First-principles data

When La2YAlC (P4/mmm) is calculated with r²SCAN, the bulk modulus B is 64 GPa.

We ran r²SCAN on Dy2Au2Sn (P42/mnm, No. 136) and found that its real part ε1 of the complex permittivity for 633 nm light is 0.92 and its imaginary dielectric function ε2(633 nm) is 23.

We ran r2SCAN+rVV10 on C16H15NO5 (P21, No. 4) and found that its nitrogen electric field gradient (Vzz) is -7.15 ×10²¹ V/m², its quadrupole asymmetry parameter for nitrogen is 0.20, its size of the N NMR quadrupolar coupling CQ is 3.53 MHz and its position of the highest-frequency peak in the nitrogen NQR spectrum is 2.83 MHz.

When La4Pt2In5 (P2/m, No. 10) is calculated with r²SCAN, the single-crystal elastic constant C11 is 97.1 GPa, the single-crystal elastic constant C12 is 46.0 GPa, the single-crystal elastic constant C13 is 43.8 GPa, the single-crystal elastic constant C22 is 65.6 GPa, the single-crystal elastic constant C23 is 52.5 GPa and the single-crystal elastic constant C33 is 102 GPa.

We ran HSE on KMgTiCl6 (C2/c, No. 15) and found that its calculated Eg (direct) is 2.77 eV.

When LaPdZn6 (P4/mmm, No. 123) is calculated with r²SCAN, the reflectance at 450 nm is 62 %, the reflectance at 550 nm is 73 %, the reflectance at 633 nm is 72 % and the reflectance at 650 nm is 72 %.

We ran r2SCAN+rVV10 on MnMoSe4 (P-6m2, No. 187) and found that its calculated slope of the minimum direct gap vs. ln(V/V0) is 0.54 eV, its d(log moment)/d(log volume) is 0.39 and its K is 34.2 GPa.

We ran r²SCAN on the 237Np Mössbauer spectrum of K2Fe2NpO6 (Cm, No. 8) and found that its δ(Np) relative to NpAl2 is -55 mm/s.

When Ba3AgAl4 (Pmmn) is calculated with r²SCAN, the average QTAIM atomic volume of Ba is 32.0 Å^3, the average QTAIM atomic volume of Ag is 30.5 Å^3 and the average QTAIM atomic volume of Al is 32.4 Å^3.

We ran r2SCAN+U on SrNi(SeO4)2 (R-3, No. 148) and found that its average electron effective mass is 0.52 mₑ.

We ran r²SCAN on LaCuAg2 (C2/c, No. 15) and found that its imaginary part of the interband dielectric function at 3 eV is 10 and its imaginary part of the interband dielectric function at 5 eV is 6.1.

When Cu6Ag (I4/mmm, No. 139) is calculated with r²SCAN, the single-crystal elastic constant C11 is 218 GPa, the single-crystal elastic constant C12 is 95.3 GPa, the single-crystal elastic constant C13 is 140 GPa, the single-crystal elastic constant C33 is 164 GPa, the single-crystal elastic constant C44 is 80.5 GPa and the single-crystal elastic constant C66 is 41.1 GPa.